Simulation summary

| compound | space group | system | method | bulk modulus [GPa] |
|---|---|---|---|---|
| Ti5Se4 | I4/m | - | DFT (r2SCAN) | 60 |
| La2Th | R-3m | no spin | r²SCAN+rVV10 | 34 |